Compound; Case; Theory; Remark; Shortest bond from adsorbate C to surface Ir [Å]; Largest change in C-H bond length on adsorption [Å]; Largest change in C-C bond length on adsorption [Å]; Largest change in Ru-C bond length on adsorption [Å]
RuCp2 adsorbed on Ir(111), with a quarter layer of O in fcc hollows (2×2); coverage 0.98 per nm², intact; r²SCAN+rVV10; partly dissociated, with a bond stretched by over 18%; 2.10; 0.208; 0.044; 0.038